First-principles data

* BaRh₂B₂ (101) (space group I4/mmm, No. 139), 3.7 Å film: r2SCAN+SOC (remark: doubtful: it includes the strain energy of another functional's geometry) surface energy per unit area 1.44 J m-2
* SrPtZn (100) (space group P4/nmm, No. 129), 4.3 Å film: DFT-PBEsol surface energy per unit area 0.84 J m-2
* TiW₈ (110) (space group I4/mmm, No. 139), 6.7 Å film: SevenNet-0 (machine-learned potential) surface energy per unit area 3.62 J m-2
* InSn2Te3 (space group P-3m1), (11-20) surface, 4.4 Å film: DFT (LDA) (remark: doubtful: it includes the strain energy of another functional's geometry) surface energy per unit area 0.31 J m-2